First-principles data

ωB97X-D3(BJ) predicts that the transition state for protolytic elimination of HCl from RhCl(PF3)2 + (CH3)2NNH2 to form Rh(CH3N(CH3)NH)(PF3)2 in the gas phase (on the singlet potential energy surface) has a Rh-Cl distance (breaking bond) of 3.90 Å, a Rh-Cl Mayer bond order (breaking bond) of 0.05, a H-N distance (breaking bond) of 1.15 Å, a H-N Mayer bond order (breaking bond) of 0.57, a Rh-N distance (forming bond) of 2.04 Å and a Rh-N Mayer bond order (forming bond) of 1.03.